With ωB97M-V//ωB97X-D3(BJ), we obtain for the gas-phase dissociation NiCp2 → NiCp + Cp (remark: not checked against measurements) an energy required to break the bond at T = 0 K of 3.38 eV. With PBE0-D3(BJ)//ωB97X-D3(BJ), we obtain for the splitting of a free RuBr(CO)2 molecule into neutral Ru(CO)2 and Br fragments (remark: not checked against measurements) an energy required to break the bond at T = 0 K of 3.51 eV. With CCSD(T)//ωB97X-D3(BJ), we obtain for the gas-phase dissociation AlH2(NMe3) → AlH(NMe3) + H (remark: not checked against measurements) an energy required to break the bond at T = 0 K of 2.53 eV. With ωB97M-V//ωB97X-D3(BJ), we obtain for the gas-phase dissociation FeMe2 → FeMe + CH3 (remark: not checked against measurements) an energy required to break the bond at T = 0 K of 2.50 eV. With B2GP-PLYP-D3(BJ)//ωB97X-D3(BJ), we obtain for the splitting of a free CoOCl molecule into neutral CoCl and O fragments (remark: not checked against measurements; spin-contaminated; an electronic state is unsure) an energy required to break the bond at T = 0 K of 4.83 eV. Calculations on the splitting of a free RhF2Cl molecule into neutral RhF2 and Cl fragments with PBE0-D3(BJ)//ωB97X-D3(BJ) (remark: not checked against measurements) yield an energy required to break the bond at T = 0 K of 2.09 eV. Calculations on the splitting of a free SnFBr2 molecule into neutral SnFBr and Br fragments with ωB97M-V//ωB97X-D3(BJ) (remark: not checked against measurements) yield an energy required to break the bond at T = 0 K of 1.21 eV. With PBE0-D3(BJ)//ωB97X-D3(BJ), we obtain for the splitting of a free ZrH2Cl molecule into neutral ZrHCl and H fragments (remark: not checked against measurements; a structure keeps a stray imaginary mode) an energy required to break the bond at T = 0 K of 2.97 eV. Calculations on the dissociation of gaseous Be(OH) into Be and OH with B2GP-PLYP-D3(BJ)//ωB97X-D3(BJ) (remark: not checked against measurements) yield an energy required to break the bond at T = 0 K of 4.65 eV. With PBE0-D3(BJ)//ωB97X-D3(BJ), we obtain for the gas-phase dissociation Te(SiMe3) → Te + SiMe3 (remark: not checked against measurements) an energy required to break the bond at T = 0 K of 2.93 eV. With ωB97M-V//ωB97X-D3(BJ), we obtain for the gas-phase dissociation Ti(C5Me5)(OMe) → Ti(OMe) + C5Me5 (remark: not checked against measurements; a ground state's spin is unsure) an energy required to break the bond at T = 0 K of 4.32 eV. Calculations on the gas-phase dissociation dmbd → CH3C(CH2)C(CH2)2 + H (parent molecule: 2,3-dimethyl-1,3-butadiene) with CCSD(T)//ωB97X-D3(BJ) (remark: not checked against measurements) yield an energy required to break the bond at T = 0 K of 3.86 eV.